Computed values

With DFT (PBEsol), we obtain for Zr2Co2In [P4/mbm] (+3% uniaxial strain along [100]) a calculated bandgap energy of 0.0 eV.
With DFT-LDA, we obtain for 4H-copper [P6_3/mmc] a density of states N(E) averaged over approximately EF ± 0.2 eV of 0.287 states/eV per atom and a Fermi-surface average of vF of 11.34 10⁵ m/s.
With PBE+D3(BJ), we obtain for trigonal Hf2Se6Zr [P-31m] (pressure: 1.5 GPa) a V/N of 23 Å³/atom.
Calculations on MnSeTe [P21/c] (-2.4% uniaxial strain along [001]) with DFT (PBEsol) yield a largest Te–ligand distance in the first coordination shell of 2.834 Å and a mean ε_trans of 0.290 %.
With r2SCAN+D3(BJ), we obtain for Sb2Te3 [C2/c] a density of states N(E) averaged over approximately EF ± 0.2 eV of 0.345 states/eV per atom.
With DFT (r2SCAN), we obtain for orthorhombic ordered W0.5Mo0.5 [Ama2] an a of 5.034 Å, a lattice parameter b of 7.146 Å, a unit cell dimension c of 7.148 Å, a density of 14.45 g/cm3, an average nearest-neighbor distance of 2.596 Å and a shortest W–neighbor distance in the first coordination shell of 2.526 Å.
With DFT-LDA, we obtain for monoclinic gallium(III) telluride [Cc] a directional harmonic mean hole mass ⟨1/mh*⟩⁻¹ of 0.172 m0. In experiments on Ga2Te3 (α, cubic, F-43m), the hole mass is 0.23 m_e.
With DFT (PBEsol), we obtain for RhCuAl2 [P4/mmm] (-1% biaxial strain in the (001) plane) a lowest Γ-point phonon frequency excluding acoustic modes (imaginary reported as negative) of 132.6 cm^-1.